A Hg-on-Al substitution (Hg$_\text{Al}$) in α-aluminum(III) oxide (space group R-3c) (charge +2, spin 1/2, about C1 symmetry, nucleus: Hg with 6 O at 2.00 to 2.18 Å, part of the defect, 2.18 Å from the atom with the most spin) was studied in DFT-HSE06 (remark: the isotropic part lacks core polarization), where its isotropic ¹⁹⁹Hg hyperfine coupling a equals -1263 MHz and its anisotropic ¹⁹⁹Hg hyperfine constant b (A∥ = a + 2b) equals 98.7 MHz.